DFT results

Task: estimate the transition-state theory on ωB97M-V//PBE0-D3(BJ) with Lindemann falloff result for the gas-phase reaction SiH2I2 → SiI2 + H2 (remark: this method missed its lab check on main-group rates).
Answer: log10 of the rate constant in s⁻¹ (300 °C, in 100 Pa of N2) -10.7

Task: estimate the RPBE-D3//r2SCAN+rVV10 result for acetylacetone (enol) adsorbed on Si(110), with one H on each top Si atom (coverage 0.80 per nm², intact) (remark: not checked against measurements; at best metastable, as a reacted form is lower in r2SCAN+rVV10).
Answer: adsorption energy (negative if bound) -0.38 eV

Task: estimate the DFT-r2SCAN result for a Zn atom (neighbours O at 1.84, 1.90 and 1.94 Å; nearest metal Ga at 2.76 Å; 2.76 Å from the defect) at an O vacancy (charge +2; the missing O was bonded to 1 Ga and 2 Zn; nearest metals Zn at 2.6 Å, Zn at 2.8 Å, Zn at 2.9 Å, Ga at 2.9 Å and Ga at 3.5 Å) in non-crystalline InGaZnO₄ (remark: not checked against measurements; a learned potential made the glass; without the cell's charged background, about 0.2 eV higher per unit of positive charge; with the core hole its sign may differ).
Answer: initial-state Zn 1s binding-energy shift (relative to its element's mean in the defect-free film) 1.21 eV and initial-state Zn 1s binding-energy shift (relative to the same atom without the defect) 1.17 eV

Task: estimate the PBE0-D3(BJ) result for the gas-phase reaction Ir(EtCp)(cod) → Ir(EtCp) + cod (cod: 1,5-cyclooctadiene).
Answer: shortest Ir-C distance to the leaving ligand in the reactant 2.094 Å, longest Ir-C distance to the leaving ligand in the reactant 2.103 Å, total Wiberg-Mayer bond order to the leaving ligand 2.27, Bader charge on the leaving ligand in the reactant -0.33 e and electronic dissociation energy to unrelaxed fragments 721 kJ/mol

Q: What does rev-vdW-DF2 give for a layer of atomic N on the Si-terminated C54-TiSi2(111) surface (axes a < b < c, 4.4 N atoms/nm²) (remark: this method missed its lab check on pure metals; the clean surface is partly reconstructed)?
A: The mean adsorption energy per N atom (N taken from gaseous NH3 minus 3/2 H2, negative if exothermic) is -0.57 eV.

Q: What does transition-state theory on HSE06-D3(BJ)//r2SCAN+rVV10 give for MoCl5 adsorbed on a full inhibitor layer of butylphosphonic acid (bound by BuPO3H2 + OH* → PC4H10O3* + H2O; 4.7 per nm²) on a-Ta₂O₅ with an OH site density of 4.7 sites/nm² (1.27 nm² cell) (remark: not checked against measurements; one patch of a glass that a learned potential made; the slab has a lower form; with estimated vibrations)?
A: The Arrhenius activation energy of molecular desorption (400 °C) is 0.57 eV, the log10 of the rate constant of molecular desorption in s⁻¹ (250 °C) is 11.1, the log10 of the rate constant of molecular desorption in s⁻¹ (400 °C) is 12.3 and the log10 of the rate constant of molecular desorption in s⁻¹ (550 °C) is 13.1.

Task: estimate the ωB97M-V//ωB97X-D3(BJ) result for the gas-phase dissociation Al(NMe2)3⁺ → Al(NMe2)2 + NMe2⁺ (remark: not checked against measurements; a ground state's spin is unsure; the ion is taken intact, though it has a lower isomer).
Answer: dissociation energy at 0 K 5.36 eV

Q: What does DD-r2SCAN give for interstitial Au in α-quartz SiO2 (space group P3221) (net spin 1 μB at charge 0 and 0 μB at charge -1, in a metastable form at charge -1) (remark: one charge is never the lowest (negative U))?
A: The transition level above valence band (0/-1) is 6.73 eV and the transition level below conduction band (0/-1) is 3.85 eV.

Q: What does DFT-HSE06 give for Ga incorporated on the Hf sublattice (GaHf) in HfZrO₄ (space group Pc) (polar orthorhombic phase, Hf and Zr in alternate (001) planes, charge -2, spin 1/2, about C1 symmetry, nucleus: Zr with 7 O at 2.01 to 2.29 Å, 3.46 Å from the atom with the most spin) (remark: this charge is never the stable one; the isotropic part is numerically unsure by about 3 MHz; the isotropic part lacks core polarization)?
A: The isotropic ⁹¹Zr hyperfine coupling a is -3.73 MHz.

Q: What does r2SCAN + transition-state theory with r2SCAN vibrations give for Al₃Y (space group P6₃/mmc) (stoichiometric crystal) (remark: this method missed its lab check on diffusion in compounds; a lower path may exist)?
A: The Arrhenius activation energy at 300 °C of the net-transport (not tracer) diffusivity of whole formula units (along c) is 5.13 eV, the log10 of the net-transport (not tracer) diffusivity of whole formula units in cm²/s at 100 °C (along c) is -66.3, the log10 of the net-transport (not tracer) diffusivity of whole formula units in cm²/s at 300 °C (along c) is -42.2, the log10 of the net-transport (not tracer) diffusivity of whole formula units in cm²/s at 400 °C (along c) is -35.5, the prefactor of the net-transport (not tracer) diffusivity of whole formula units (along c) is 800 cm²/s and the activation volume of the net-transport (not tracer) diffusivity of whole formula units (along c) is 0.64 atomic volumes.

Q: What does LAK ΔSCF on r2SCAN geometries give for an In atom (with a share of the trapped electrons; neighbours O at 2.11, 2.13 and 2.31 Å; nearest metal In at 2.95 Å; 3.27 Å from the defect) at interstitial H (charge -1; as a hydroxyl; nearest metals In at 2.4 Å, In at 2.6 Å, Zn at 2.6 Å, In at 2.6 Å and In at 3.3 Å) in amorphous oxide with a metal composition of In:Ga:Zn = 2:1:1 (remark: not checked against measurements; a learned potential made the glass; it may ionize in a larger cell; metals trap two of the electrons, and in HSE06 such forms are almost never as stable as charge +1; without the cell's charged background, about 0.2 eV higher per unit of positive charge)?
A: The core-level In 3d binding-energy shift (relative to its element's mean in the defect-free film) is -0.33 eV.

Q: What does scalar-relativistic LDA give for an isolated pair of neutral Te and Lu atoms (lowest electronic state found, relative to the separate atoms) (remark: not checked against measurements)?
A: The interaction energy (1.5 Å apart) is 34.45 eV, the interaction energy (1.6 Å apart) is 22.26 eV, the interaction energy (1.8 Å apart) is 7.498 eV, the interaction energy (2 Å apart) is 0.190 eV, the interaction energy (2.2 Å apart) is -3.252 eV and the interaction energy (2.4 Å apart) is -4.622 eV.

Task: estimate the HSE06 (partly with r2SCAN force constants) + T-matrix and Boltzmann transport result for V on Hf's site in monoclinic HfO2 (space group P21/c) (charge +1, no free-carrier scattering, averaged over directions) (remark: the same calculation in r2SCAN missed its lab check on dopants that give free carriers; the defect's scattering is probably a little low; the host's anharmonic force constants fit less well than usual).
Answer: threshold defect concentration (lowering the lattice thermal conductivity at 300 K by 10%) 2.6e+19 cm⁻³ and threshold defect concentration (lowering the lattice thermal conductivity at 300 K by 50%) 4.1e+20 cm⁻³

Q: What does DFT (LDA) give for Y,Nb-codoped polar orthorhombic HfO₂ (Pca2₁) with 6.25% Y and 6.25% Nb on the cation sites ((001) film at +2% biaxial strain, one quasi-random Hf28Y2Nb2O64 cell, single domain, axis 1 the long one and 3 along the polarization as counted from fluorite) (remark: not checked against measurements)?
A: The elastic constant C11 is 309 GPa, the elastic constant C22 is 381 GPa, the elastic constant C33 is 354 GPa, the elastic constant C23 is 117 GPa, the elastic constant C13 is 93 GPa and the elastic constant C12 is 103 GPa.

Q: What does r2SCAN+rVV10 give for a regular Al-O bond near the interface of amorphous Al2O3 on amorphous InGa3Zn2O8 (0.1 Å into the amorphous InGa3Zn2O8 from interface 1, total charge 0, reaction: among the atoms of Al-O + H2, a step that breaks In-O and H-H and forms In-H, Zn-O and O-H) (remark: one path at one site in one model; not checked against measurements)?
A: The reaction energy (final less initial state) is 0.92 eV.

Task: estimate the rev-vdW-DF2 result for Al(EtCp)I2 adsorbed on Al/Ir-terminated IrAl(110) (remark: this method missed its lab check).
Answer: adsorption energy (negative if bound) -3.66 eV and formation energy (against Al(s), CH4(g), HI(g) and H2(g)) 1.28 eV

Q: What does r2SCAN+rVV10 give for HfO₂:Mg (Pca2₁, 3.12% cation-site substitution, 1.56% of O sites vacant for charge balance) ((001) film at 0% biaxial strain, one quasi-random Hf31MgO63 cell)?
A: The density is 10.293 g/cm³ and the effective polar phonon frequency is 309 cm-1.

Q: What does ωB97M-V//r2SCAN+rVV10 give for the reaction SiH4(g) + H* → SiH3* + H2(g) (exchange with a surface group; the molecule's H atom bonds to the surface group's H atom, and the rest of the molecule stays on the surface) at a surface P atom on InP(001)-2×2:H (one H on each dimer, 1.39 nm² cell) (remark: not checked against measurements)?
A: The adsorption energy before reaction (negative if bound) is -0.37 eV, the reaction energy (from the separated reactants to the separated products) is 0.47 eV, the reaction energy (from the separated reactants to the adsorbed products, before desorption) is 0.43 eV and the desorption energy of the gaseous product is 0.04 eV.

Task: estimate the optB88-vdW//rev-vdW-DF2 result for the elementary step CH₃N(CH₂)CHCHN(CH₂)CH₃* → CH₃N(CH₂)CHCHN(CH₂)CH₂* + H* on the Ni-terminated (100) surface of δ-Ni₂Si (axes b < a < c) (remark: not checked against measurements).
Answer: reaction energy (each species adsorbed separately) 0.63 eV

Task: estimate the ωB97M-V//r2SCAN+rVV10 result for the reaction C5HF6O2* + H2 → Hhfac + H* at a full inhibitor layer of hexafluoroacetylacetone (enol) (bound by Hhfac + NH2* → C5HO2F6* + NH3; 1.7 per nm²) on amorphous Si₃N₄ with surface densities of 4.3 NH₂ and 4.3 NH per nm² (1.16 nm² cell) (remark: r2SCAN+rVV10 missed its lab check on layers' densities and losses; its edge-sharing tetrahedra may be unusually reactive; one patch of a glass that a learned potential made; the slab has a lower form).
Answer: activation barrier (from the adsorbed state) 2.29 eV, transition-state energy (relative to the separated reactants) 2.22 eV, reaction energy (from the separated reactants to the adsorbed products) 0.63 eV, reaction energy (from the separated reactants to the separated products) 1.39 eV and desorption energy of the gaseous product 0.76 eV

Task: estimate the ωB97M-V//ωB97X-D3(BJ) result for the gas-phase dissociation PCl2(NEtMe)⁺ → PCl2 + NEtMe⁺ (rearranged) (remark: not checked against measurements; the ion is at best metastable).
Answer: dissociation energy at 0 K -0.24 eV

Task: estimate the detailed balance with unit sticking on optB88-vdW//rev-vdW-DF2 result for c-CH₂CH₂CH₂CH₂CH₂CH₂/W(110) (remark: the same calculation in rev-vdW-DF2 missed its lab check on binding energies).
Answer: log10 of the desorption rate constant in s⁻¹ (200 °C) 7.7, log10 of the desorption rate constant in s⁻¹ (300 °C) 9.0 and log10 of the desorption rate constant in s⁻¹ (400 °C) 9.8

Task: estimate the BEEF-vdW on rev-vdW-DF2 geometries result for an ordered monolayer of the alkyne C6H10 (R-C≡CH → RCC* + ½ H2, R = butyl) on bare (100) surface of TiN (3.2 molecules per nm², 2 per cell) (remark: not checked against measurements).
Answer: reaction energy per molecule (from the uncoated surface and the gas, negative if favourable) -0.46 eV and work function of the uncoated surface 3.15 eV

Task: estimate the B2GP-PLYP-D3(BJ)//ωB97X-D3(BJ) result for the gas-phase dissociative ionization e⁻ + MoCl3(PMe3)2 → MoCl3(PMe3) + PMe3⁺ + 2 e⁻ (remark: not checked against measurements; a ground state's spin is unsure).
Answer: thermochemical threshold energy at 0 K 9.33 eV